In₅GaS₆, 2D slab; HSE06@PBE (remark: doubtful); ionization potential 6.71 eV
GaS, 2D slab, fixed GaSe cell; LDA; ionization potential 6.14 eV
WSe₂, 2D slab, fixed WS₂ cell; LDA; ionization potential 5.23 eV
ordered WSe₁.₅S₀.₅, 2D slab, in-plane εxx = εyy = -1%; HSE06@PBE; ionization potential 5.34 eV
HfSn₃S₄Se₄, 2D slab; HSE06@PBE (remark: doubtful); ionization potential 6.54 eV
ZrSn2SSe5, sheet, on the lattice of TiSn2SSe5; PBE (remark: doubtful); ionization potential 5.61 eV
Bi4SSe5, sheet; PBE0@PBE (remark: doubtful); ionization potential 6.60 eV
HfSnS₄, 2D slab; PW91; ionization potential 6.66 eV
HgGeS2, sheet; PBEsol (remark: doubtful); ionization potential 5.81 eV
Bi2Se2Te, sheet, +0.75% biaxial strain in its plane; PBE; ionization potential 6.00 eV
GaSe, sheet, -1% uniaxial strain along a shortest lattice vector; HSE06@PBE; ionization potential 6.30 eV
CdI₂, 2D slab; HSE06; ionization potential 6.96 eV
ordered MoS₁.₅Se₀.₅, 2D slab, in-plane εxx = εyy = -2.4%; LDA (remark: doubtful); ionization potential 6.19 eV
W2MoO6, sheet; PBE; ionization potential 6.41 eV
WAsBr, 2D slab, in-plane εxx = εyy = +0.5%; r2SCAN (remark: doubtful); ionization potential 6.07 eV
Bi₂InSb₃S₉, 2D slab; PBEsol (remark: doubtful); ionization potential 5.78 eV